First-principles data

cubic PdRuNb6 (Pm-3) / DFT-PBEsol / B0: 214 GPa